First-principles data

Formula	Theory	Remark	Rate per path of hopping along the step's foot (25 °C) [s⁻¹]	Rate per path of hopping along the step's foot (100 °C) [s⁻¹]	Rate per path of hopping along the step's foot (250 °C) [s⁻¹]	Rate per path of hopping along the step's foot (400 °C) [s⁻¹]
single In adatom at a close-packed step of Rh(100)	transition-state theory on r2SCAN+rVV10 with PBEsol's prefactor	this method missed its lab check on barriers; the program warned about an electronic state; the slab's magnetism may be an artefact	310000	7.7e+06	3e+08	2.2e+09
a single Al adatom at an A step (with a square microfacet), with Bi in every second site of its edge, of Al(111)	transition-state theory on PBEsol with r2SCAN+rVV10's prefactor	the same calculation in r2SCAN+rVV10 missed its lab check on barriers; the adatom is metastable, as it's lower once it enters or rearranges the surface; the added element's arrangement is assumed	9.7e+08	5.1e+09	3.3e+10	9.4e+10